DFT results

Within optB88-vdW//rev-vdW-DF2, the bond-breaking step CH3OH* → CH2OH* + H* on fluorine-precovered rhodium (111), 11.9 F nm⁻² (lateral cell area: 1.01 nm²) (remark: the same calculation in rev-vdW-DF2 missed its lab check on clean surfaces' barriers; the barrier may be too high, as the path starts above the reactants' lowest state; any barrier to entering the layer is left out; only an estimate, as no saddle converged) is found to have a transition-state energy relative to the gas-phase reactant of 0.15 eV.
the bond-breaking step MoO2I2* → MoOI2* + O* on aluminum-precovered molybdenum (110), 14.3 Al nm⁻² (lateral cell area: 1.12 nm²) was studied in RPBE//rev-vdW-DF2, where its transition-state energy relative to the gas-phase reactant equals -1.95 eV and its ΔETS relative to the clean surface (gas-phase reference for both) equals 1.68 eV.
the reaction Ru(C6H6)(chd)* → Ru(chd)* + C6H6* on Ru(10-15) precovered with 5.9 O per nm² (1.69 nm² cell, chd: 1,3-cyclohexadiene) was studied in r2SCAN+rVV10//rev-vdW-DF2 (remark: the same calculation in rev-vdW-DF2 missed its lab check on clean surfaces' barriers; the layer rearranges into a higher form than its reference, and a lower one may exist; the search may have missed a lower arrangement of the layer), where its transition-state energy relative to the gas-phase reactant equals -3.30 eV.
HCOOH* dissociation to HCOO* + H* on CO/Ir(111) with 7.8 CO species/nm² (lateral cell area: 1.03 nm²) was studied in optB88-vdW//rev-vdW-DF2 (remark: the same calculation in rev-vdW-DF2 missed its lab check on clean surfaces' barriers; the layer rearranges into a higher form than its reference, and a lower one may exist; any barrier to entering the layer is left out), where its transition-state energy relative to the gas-phase reactant equals -0.10 eV.